Computed values

dolomite-type CdMgC₂O₆ by PBEsol (remark: without LO-TO splitting) => top optical phonon 1422 cm⁻¹
Na₂CrO₂ (space group Immm, No. 71) by SevenNet-l3i5 (machine-learned potential) (remark: without LO-TO splitting) => top optical phonon 497 cm⁻¹
Li₂Cr₂CS (space group P4mm, No. 99) by MACE-MPA-0 (machine-learned potential) (remark: without LO-TO splitting) => top optical phonon 418 cm⁻¹
Sc₂InN₃ (space group P3̄m1, No. 164), under biaxial strain of +2% in the (0001) plane by r2SCAN+D3(BJ) (remark: without LO-TO splitting) => top optical phonon 617 cm⁻¹